{"formula": "Bi₂GeTe₄", "case": "sheet, under an in-plane biaxial strain of +3%", "xc": "DFT-PBE", "remark": "doubtful", "EA [eV]": 4.72}
{"formula": "F₆KNaV", "sg": "F-43m", "case": "biaxially strained by +2% in the (001) plane", "xc": "rSCAN", "maximum atom-resolved spin moment [μ_B]": 0.949}